## YPd6Tl (space group Fm-3m)
DFT-r2SCAN results
net moment: 0.00 μB/atom

## Ba2(ClO4)Cl3 (space group Pmn2_1, orthorhombic)
DFT-HSE06 results
calculated least direct gap: 6.95 eV

## corundum-type Ga2O3
DFT-HSE06 results
calculated least direct gap: 4.89 eV
density: 6.47 g/cm³
energy above competing phases: 28 meV/atom
measured: smallest direct gap = 5.3 eV (α (corundum)), density = 6.44 g/cm³ (alpha)

## KLaTc2O6 (space group P4/mmm, tetragonal)
r2SCAN+rVV10 results
net moment: 0.00 μB/atom

## NaZnPO4 (space group P2_1/c, monoclinic), ion: Na, by: vacancy, directions: 1
a learned potential (on structures that it relaxed and DFT didn't) results
migration barrier for Na by vacancies, by a learned potential: 0.57 eV

## Tl2CuBeCl6 (space group P2_1/m, monoclinic)
r2SCAN+rVV10 results
energy of formation: -1.25 eV/atom

## ordered TiNiGe0.5Si0.5 (space group Pmc2_1, orthorhombic)
DFT-PBE results
density: 6.38 g/cm³
energy above competing phases: 5 meV/atom
cohesive energy: 5.49 eV/atom
states at Fermi level: 0.15 per eV per atom

## Lu2MgTiO6 (space group P21/c)
DFT-r2SCAN results
volume: 10.7 Å³/atom

## CuAuBr4 (space group P4_2/m, tetragonal)
DFT-HSE06 results
calculated band gap: 1.19 eV

## V2Si2O7 (space group C2/m, monoclinic)
DFT-PBE results
density: 3.74 g/cm³
energy above competing phases: 126 meV/atom
cohesive energy: 6.22 eV/atom
states at Fermi level: 0.60 per eV per atom

## La2PdGe6 (space group Cm, monoclinic)
DFT-r2SCAN results
volume: 22.3 Å³/atom

## Rb3SiF7 (space group P4/mbm, tetragonal)
PBE0 results
calculated least direct gap: 8.64 eV
density: 3.68 g/cm³
energy above competing phases: 3 meV/atom